Relaxed structures from a DFT study of a Ge dangling bond (backed by two Ge and one O) near the interface of SiO2 on Ge(001)

They can include metastable forms and reference structures, such as a clean host or a free molecule. Learned potentials proposed many of the starting structures, and made any amorphous part.

A periodic cell (Ge192H7O142Si60, charge -1), relaxed in HSE06:
401
Lattice="11.3532 11.3532 0 -11.3532 11.3532 0 -0.0758 -0.4005 28.642" pbc="T T T"
O -0.023 5.697 0.378
O -5.72 11.211 0.373
O 5.633 11.21 0.373
O -0.023 17.051 0.377
Ge -1.512 10.109 0.633
Ge 9.842 10.11 0.63
Ge -4.421 6.865 0.8
Ge -4.423 18.221 0.801
Ge -1.075 4.374 0.887
Ge -1.076 15.729 0.888
Ge 3.655 3.682 1.047
Ge -4.663 12.459 1.04
Ge 6.691 12.457 1.041
Ge 3.653 15.034 1.045
Ge 1.141 6.785 1.138
Ge -6.844 10.039 1.052
Ge 4.508 10.039 1.051
Ge -9.352 13.195 1.101
Ge 1.999 13.193 1.099
Ge 1.141 18.138 1.137
Ge -2.919 5.465 2.158
Ge -0.182 8.571 2.155
Ge -2.92 16.82 2.158
Ge -0.182 19.925 2.153
Ge 0.054 2.727 2.301
Ge -5.704 8.326 2.323
Ge 5.647 8.326 2.324
Ge -2.912 11.262 2.266
Ge 8.442 11.26 2.265
Ge 0.054 14.081 2.3
Ge 2.719 5.46 2.424
Ge -8.505 11.284 2.37
Ge 2.847 11.284 2.369
Ge -5.889 14.074 2.37
Ge 5.463 14.073 2.368
Ge 2.72 16.813 2.421
Ge -1.544 7.022 3.581
Ge 1.323 9.835 3.647
Ge -1.543 18.377 3.58
Ge 1.323 21.188 3.646
Ge 4.185 6.936 3.719
Ge -4.258 9.767 3.717
Ge 7.095 9.766 3.717
Ge -1.464 12.674 3.656
Ge 9.889 12.673 3.655
Ge -4.329 15.465 3.658
Ge 7.024 15.464 3.656
Ge 4.185 18.289 3.717
Ge 1.321 4.115 3.877
Ge -7.136 12.619 3.878
Ge 4.216 12.619 3.877
Ge 1.322 15.469 3.876
Ge -0.139 5.62 5.109
Ge -2.878 8.358 5.143
Ge 2.736 8.392 5.085
Ge -0.063 11.245 5.105
Ge 11.291 11.244 5.104
Ge -2.903 14.066 5.096
Ge 8.45 14.065 5.095
Ge -5.722 16.886 5.12
Ge 5.631 16.886 5.118
Ge -0.139 16.973 5.109
Ge -2.878 19.71 5.143
Ge 2.737 19.745 5.083
Ge -5.687 11.175 5.176
Ge 5.666 11.174 5.176
Ge -8.583 14.045 5.24
Ge 2.77 14.045 5.239
Ge -1.522 4.165 6.525
Ge -4.323 6.955 6.545
Ge 1.326 6.986 6.54
Ge -7.181 9.778 6.534
Ge -1.463 9.802 6.536
Ge 4.172 9.778 6.535
Ge -1.521 15.521 6.526
Ge -4.322 18.308 6.546
Ge 1.327 18.34 6.539
Ge -1.461 21.154 6.535
Ge 1.33 1.274 6.587
Ge -4.286 12.633 6.556
Ge 1.328 12.629 6.587
Ge 7.068 12.632 6.556
Ge -7.134 15.483 6.578
Ge 4.217 15.485 6.577
Ge -0.087 2.74 7.942
Ge -5.759 8.364 7.947
Ge 5.593 8.362 7.946
Ge -0.09 14.093 7.944
Ge -2.922 5.547 7.984
Ge 2.766 5.556 7.955
Ge -0.065 8.398 7.992
Ge -8.591 11.201 7.973
Ge -2.883 11.211 7.968
Ge 2.76 11.2 7.971
Ge 8.47 11.208 7.967
Ge -5.721 14.05 7.984
Ge 5.629 14.049 7.982
Ge -2.922 16.899 7.988
Ge 2.764 16.909 7.955
Ge -0.065 19.75 7.993
Ge 1.354 4.122 9.378
Ge -1.499 6.966 9.403
Ge 4.189 6.958 9.38
Ge -4.345 9.792 9.357
Ge 1.346 9.815 9.417
Ge 7.01 9.787 9.357
Ge -7.162 12.618 9.382
Ge 4.185 12.621 9.381
Ge -1.484 12.664 9.362
Ge 9.875 12.659 9.357
Ge -4.316 15.472 9.414
Ge 1.349 15.479 9.379
Ge 7.033 15.476 9.407
Ge -1.496 18.318 9.405
Ge 4.187 18.314 9.379
Ge 1.349 21.165 9.417
Ge -0.077 -0.082 10.805
Ge 2.774 2.686 10.803
Ge -0.054 5.543 10.805
Ge 5.597 5.537 10.81
Ge -8.566 8.387 10.798
Ge -2.938 8.401 10.805
Ge 2.788 8.387 10.791
Ge 8.408 8.388 10.808
Ge -5.746 11.199 10.805
Ge 5.598 11.191 10.797
Ge -0.082 11.272 10.803
Ge -2.894 14.037 10.811
Ge 2.756 14.032 10.804
Ge 8.46 14.038 10.796
Ge -0.066 16.886 10.813
Ge 5.595 16.892 10.809
Ge -1.459 4.08 12.208
Ge 4.213 4.081 12.219
Ge -4.364 6.983 12.233
Ge 1.377 6.982 12.193
Ge 6.996 6.964 12.246
Ge -7.17 9.796 12.247
Ge 4.177 9.795 12.246
Ge -1.552 9.887 12.189
Ge 9.808 9.873 12.181
Ge -4.314 12.601 12.21
Ge 7.039 12.601 12.189
Ge -1.463 15.433 12.23
Ge 4.193 15.442 12.206
Ge 1.373 18.33 12.19
Ge 1.355 1.289 12.264
Ge 1.329 12.651 12.273
Ge -0.063 8.494 13.495
Ge -0.076 19.828 13.502
Ge -2.912 5.509 13.552
Ge 2.8 5.53 13.584
Ge -5.679 14.023 13.636
Ge 5.632 13.991 13.603
Ge -2.953 16.816 13.588
Ge 2.778 16.87 13.594
Ge -0.067 2.687 13.711
Ge -5.789 8.385 13.708
Ge 5.554 8.37 13.696
Ge -8.602 11.191 13.695
Ge 2.725 11.18 13.678
Ge 8.392 11.226 13.704
Ge -2.929 11.259 13.73
Ge -0.121 13.999 13.743
Ge -1.439 6.986 14.802
Ge -1.456 18.31 14.796
Ge -4.285 4.067 14.982
Ge -7.153 12.629 15.045
Ge 4.162 12.619 15.036
Ge -1.51 1.266 15.149
Ge 1.33 4.216 15.058
Ge 4.149 6.924 15.107
Ge -4.38 9.803 15.133
Ge 1.304 9.771 15.121
Ge 6.959 9.778 15.137
Ge -4.148 15.289 15.105
Ge 1.294 15.548 15.054
Ge 4.118 18.299 15.09
Ge 1.329 21.096 15.101
Ge -1.647 12.744 15.266
Ge 0.371 6.183 16.196
Ge 0.342 17.507 16.205
Ge 3.046 3.01 16.295
Ge 2.236 7.858 16.327
Ge -2.665 8.467 16.255
Ge 3.022 14.363 16.293
Ge -5.821 16.603 16.294
Ge 5.469 16.656 16.324
Ge 2.21 19.185 16.34
Ge -2.666 19.799 16.254
Ge -2.566 3.066 16.403
H -1.48 4.138 16.544
Ge 10.999 10.896 16.501
Ge -0.41 10.957 16.483
Ge 5.53 11.251 16.529
Ge -5.785 11.271 16.552
Ge -2.211 14.773 16.71
O -1.431 9.559 16.833
O -1.456 20.923 16.833
O 4.216 4.204 16.863
O 4.223 15.53 16.869
O -4.676 12.352 17.389
O 6.628 12.359 17.361
O -3.11 7.634 17.738
O -3.107 18.988 17.747
O 2.43 2.354 17.832
O -4.931 5.69 17.779
O -0.487 6.044 17.757
H 2.519 8.171 17.796
O -6.724 10.462 17.847
O 4.603 10.461 17.84
O 2.432 13.702 17.836
O -4.938 17.051 17.785
O -0.479 17.431 17.787
H 2.519 19.528 17.797
O -2.984 2.731 18.098
O -5.664 8.1 18.143
O 5.698 8.12 18.13
O -0.07 -0.022 18.203
O -0.069 11.332 18.2
O -2.939 14.095 18.221
Si -4.435 7.08 18.446
Si 6.911 7.083 18.444
Si -4.272 13.31 18.63
Si 7.054 13.3 18.605
O 1.264 4.516 18.763
O 1.272 15.872 18.754
Si -6.176 9.401 18.944
Si 5.169 9.407 18.936
O -5.469 14.325 18.988
O 5.891 14.329 19.006
Si 2.231 3.287 19.128
Si 2.229 14.637 19.129
Si 0.147 5.599 19.167
Si 0.161 16.952 19.182
O -2.399 10.599 19.355
O 8.962 10.563 19.362
Si 10.563 10.737 19.529
Si -0.796 10.754 19.523
O 3.584 3.959 19.657
O 6.405 10.02 19.749
O 3.584 15.304 19.661
O -4.931 9.984 19.763
O 0.813 6.89 19.884
O -0.283 9.274 19.917
O 0.835 18.23 19.915
O -0.256 20.615 19.903
O -4.086 7.006 20.045
O 7.248 7.024 20.048
O -7.301 8.917 19.982
O 4.057 8.914 19.98
O -4.084 12.452 19.987
O 7.32 12.46 19.951
O -0.957 4.926 20.117
Si -6.267 15.087 20.136
Si 5.083 15.091 20.149
O -0.939 16.262 20.124
Si -3.715 10.91 20.223
Si 7.645 10.908 20.213
O 1.646 2.415 20.358
O 1.639 13.773 20.36
O -5.727 16.545 20.488
O 5.62 16.553 20.487
O -0.493 0.389 20.76
Si 0.506 8.199 20.78
O -0.492 11.757 20.757
Si 0.518 19.549 20.792
O -1.784 2.643 21.213
Si -4.455 5.88 21.155
O -1.8 13.998 21.24
Si -4.457 17.24 21.154
Si -1.764 4.254 21.33
O -3.268 4.805 21.295
O 1.869 8.887 21.318
Si -1.762 15.609 21.337
O -3.255 16.183 21.291
O 1.876 20.242 21.338
Si -7.937 8.416 21.369
Si 3.408 8.413 21.361
O 3.387 6.79 21.486
O 3.394 18.145 21.498
O -6.254 14.31 21.558
O 5.102 14.319 21.572
O 1.7 4.556 21.845
O -3.474 10.64 21.792
O 7.866 10.655 21.785
O 1.702 15.912 21.846
Si -0.896 1.462 21.886
Si 1.638 2.911 21.901
Si -0.899 12.816 21.893
Si 1.633 14.268 21.903
O -0.272 7.682 22.112
O -0.278 19.048 22.118
Si 2.692 5.7 22.473
Si 2.689 17.057 22.48
O 0.377 2.179 22.567
O -4.849 6.396 22.65
O -7.145 9.097 22.604
O 4.193 9.095 22.602
O 0.374 13.539 22.572
O -1.034 4.615 22.734
O 6.5 6.399 22.651
O -1.029 15.979 22.738
O -8.465 13.795 22.791
O 2.885 13.796 22.789
Si -7.089 14.631 22.905
Si 4.258 14.633 22.916
O 3.894 4.842 23.148
O -1.665 12.03 23.083
O 9.679 12.04 23.075
Si -3.15 11.42 23.165
Si 8.195 11.429 23.161
O 3.887 16.197 23.161
O -4.158 12.658 23.396
O 7.186 12.665 23.396
O 1.789 6.582 23.488
O 1.78 17.936 23.491
Si 0.389 7.407 23.568
O -6.483 11.517 23.559
O 4.868 11.513 23.56
Si 0.383 18.766 23.575
Si -6.988 10.029 23.916
Si 4.361 10.024 23.913
O -6.228 14.093 24.138
Si -1.424 5.163 24.195
O -3.005 5.378 24.153
Si -4.283 6.334 24.174
O 0.644 8.845 24.243
Si -5.538 12.642 24.223
Si 5.808 12.64 24.228
O 5.112 14.088 24.15
Si -1.426 16.521 24.198
O -3.009 16.729 24.153
Si -4.284 17.689 24.173
O 0.642 20.203 24.249
O -3.362 10.377 24.376
O 7.985 10.38 24.368
O -0.64 6.547 24.46
O -0.648 17.909 24.466
O -3.821 7.821 24.557
O 7.538 7.822 24.552
O -8.432 10.201 24.601
O 2.92 10.2 24.606
O -5.849 9.417 24.901
O 5.503 9.409 24.893
Si -4.252 9.26 25.127
Si 7.101 9.26 25.12
Si -9.703 9.517 25.302
Si 1.647 9.512 25.301
O -1.125 4.144 25.418
O -5.212 5.734 25.381
O -1.126 15.502 25.421
O -5.213 17.094 25.382
O -5.253 12.378 25.8
O 6.1 12.373 25.802
O -3.052 13.808 26.071
O 8.302 13.804 26.071
O 2.226 8.335 26.246
O -10.536 10.592 26.189
O 0.812 10.586 26.188
O 2.231 19.693 26.246
Si -2.147 3.694 26.591
H -1.732 7.895 26.634
Si -2.149 15.051 26.593
H -1.736 19.244 26.633
O -3.844 9.301 26.701
O 7.509 9.303 26.694
Si -4.812 4.987 26.783
Si -4.474 13.423 26.759
Si 6.88 13.419 26.761
O -5.339 14.809 26.841
O 6.016 14.804 26.843
Si -4.814 16.344 26.783
O -3.184 4.919 26.934
O -3.185 16.276 26.935
Si -2.707 8.511 27.558
Si 8.643 8.513 27.555
Si 2.442 8.356 27.838
Si -10.535 10.867 27.788
Si 0.815 10.864 27.786
Si 2.444 19.711 27.838
O -1.413 3.243 27.946
O -1.415 14.598 27.947
O -5.409 5.759 28.082
O 5.943 5.762 28.083
O -9.682 12.207 28.071
O 1.669 12.204 28.069
O -7.408 8.787 28.22
O 3.943 8.788 28.218
O -4.158 12.831 28.209
O 7.198 12.827 28.21
H 3.926 14.988 28.248
H 3.927 3.636 28.251
O 2.048 6.918 28.411
O 2.047 18.272 28.409
O -9.882 9.52 28.463
O 1.469 9.519 28.463
O -0.606 11.022 28.531
O 10.749 11.024 28.531
O -3.321 7.452 28.589
O -3.326 18.812 28.591
